Computed values

- TbTl3 in Pm-3m, (111) surface, 5.4 Å film: LDA+U (remark: not the ground state; doubtful: the cells may be in different spin or electronic states, so their differences needn't come from the stated change) magnetic moment 1.62 μB per atom
- Zr3NbN4 in R-3m, rhombohedral, (11-20)-oriented surface, d_slab = 4.8 Å: r²SCAN nearest-neighbor distance averaged over all atoms 2.183 Å, film thickness measured between the outermost atomic centers 3.084 Å, minimum interatomic distance 2.147 Å
- TiZnBi, (001)-cut slab, t_film ≈ 14 Å, surface ∥ parent {001}_tet: r²SCAN WF 4.16 eV
- TiNb4 in I4/m, tetragonal: r²SCAN volume 17.8 Å3/atom
- GaB3N3P in P3m1, trigonal, (11-20)-oriented surface, d_slab = 4.3 Å: HSE12s calculated minimum direct energy gap 1.380 eV
- BaPdP in P63/mmc, (11-20) surface, 6.2 Å film: r²SCAN WF 2.86 eV
- MgLa2Al7 in P-4m2, Pb substituting for Al (site 2 of 5), 1 in 28: GGA-PBEsol substitutional energy 0.90 eV
- Pt4Au in I4/m, tetragonal: HISS electronic DOS in a window of about ±0.2 eV centered on the Fermi energy 0.687 states/eV per atom
- ordered CaRu2BSn0.5Si1.5 in I4mm, tetragonal: PET-OMat-S (machine-learned potential) ΔEf -0.46 eV per atom
- LaPdZn in Pnma, orthorhombic: HSE electronic DOS in a window of about ±0.4 eV centered on the Fermi energy 0.510 states/eV per atom
- In2GaN3 in P31m, neutral In vacancy (site 2 of 2), 36-atom cell: LDA (remark: doubtful: the moment doesn't fit the electron count, so bands are partly filled on this k-mesh) calculated gap between the highest occupied and lowest unoccupied levels 0.000 eV
- Au2AsPO8 in C2, monoclinic: r2SCAN+D3(BJ) (remark: doubtful) hole effective mass (harmonic mean over directions) 2.683 m₀
- In8N5As3 in P3m1, trigonal, Sn-on-In substitution (site 2 of 8), 1 in every 24 substituted: HSE electronic DOS in a window of about ±0.4 eV centered on the Fermi energy 0.076 states/eV per atom
- MnAlSi in I4mm, tetragonal, (110)-oriented surface, d_slab = 4.2 Å: r²SCAN (remark: doubtful) WF 4.25 eV
- CaPd6Bi in P4/mmm, Ti substituting for Ca, 1 in 4: PET-OMAD-S (machine-learned potential) substitutional energy -0.78 eV
- Ta4Ru3Al in P4/mmm, (110) surface, 8.5 Å film: r²SCAN WF 4.46 eV